Calculated properties

Calculations on Sn substituting for As (site 3 of 6) in In2GaAs3 (Pm) (1 in 12) with OFR2 yield a calculated HOMO-LUMO energy gap ΔEHL of 0.000 eV.
With rVV10, we obtain for Co substituting for S (site 3 of 8) in AsS2 (P21) (1 in 16) a calculated HOMO-LUMO energy gap ΔEHL of 0.301 eV.
Calculations on a neutral yttrium vacancy defect (VY) (site 2 of 2) in tetragonal Y2In3Al3N8 (No. 81) (supercell size: 32 atoms) with DD-PBE0 yield a calculated HOMO-LUMO energy gap ΔEHL of 0.633 eV, a M_tot per cell of 3 μ_B and a maximum site-projected spin moment of 0.573 μ_B.
Calculations on a phosphorus-on-selenium substitution (PSe) (next to 2 Sc and 1 Ti) in rhombohedral Sc3In3TiSe8 (No. 166) (12.5% P doping) with HSE06 yield a calculated HOMO-LUMO energy gap ΔEHL of 0.000 eV.